{"formula": "ordered Sn₀.₇₅Si₀.₇₅Ge₀.₅C", "sg": "Cm, monoclinic", "xc": "LAK", "remark": "doubtful: it includes the strain energy of another functional's geometry", "formation energy [eV atom⁻¹]": 0.60}
{"formula": "UNi2P2", "sg": "P4/nmm", "xc": "DFT (r2SCAN)", "electronic density of states near the Fermi level (within about 0.2 eV) [states/eV per atom]": 0.605, "spin polarization near the Fermi level [%]": 38.01, "largest atomic spin magnetic moment [μ_B]": 2.077}
{"formula": "FeRh₂Ga₃", "sg": "P4/mmm, tetragonal", "xc": "DFT (r2SCAN)", "bulk elastic modulus [GPa]": 212}
{"formula": "Ti₄FeAl₅", "sg": "P4/mmm, tetragonal", "xc": "MACE-MPA-0 (machine-learned potential)", "average volume per atom [Å^3/atom]": 15.3}
{"formula": "YNiAu4", "sg": "F-43m", "xc": "rSCAN", "remark": "doubtful: it includes the strain energy of another functional's geometry", "formation energy [eV atom⁻¹]": -0.21}
{"formula": "YCu₂As₂Te₂O₄", "sg": "I4/mmm, tetragonal", "xc": "HSE06+D3(BJ)", "electronic density of states near the Fermi level (within about 0.4 eV) [states/eV per atom]": 0.132}
{"formula": "CoNi4Ag3", "sg": "P4mm", "case": "+3% biaxial strain in the (100) plane, other dimensions held", "xc": "DFT-PBEsol", "magnetic moment per atom [μB/atom]": 0.49}
{"formula": "Na₂TlSbO₄", "sg": "I-42m, tetragonal", "xc": "DFT-PBEsol", "remark": "without LO-TO splitting", "highest optical phonon frequency at Γ [1/cm]": 699}